Simulation summary

Formula; Space group; Functional; Magnetic moment [μB per atom]
Sc4SiTe3; P2/c; r²SCAN; 0.00
Be2(BO3)(OH)·H2O; P1; r2SCAN+rVV10; 0.00
TaSbO5; Cc; r²SCAN; 0.00
Sc4GaGe3O4; P-42m; r²SCAN; 0.00
BaZrO3; I4/mcm; HSE; 0.00
InAlSe3; Cmc21; rev-vdW-DF2; 0.00
Ra2SiSb4; I-42d; r²SCAN; 0.00
Cu3TiTa3O11; C2; r²SCAN; 0.00
CdBi6; R-3; r2SCAN+rVV10; 0.00
Ba9Sn5Br16; Pmn21; r²SCAN; 0.00
LaSn6Ru3IrTe6; R-3; GGA-PBEsol; 0.00
B22P4S3; C2/m; r²SCAN; 0.00
PbSnC4N2H16I6; P1; optB86b-vdW; 0.00
Ba2LaAu2Zn; P4/mmm; r²SCAN; 0.00
Ta2Nb4InSb; Pmmm; r²SCAN; 0.00
Re6OsPt; P-6m2; GGA-PBEsol; 0.00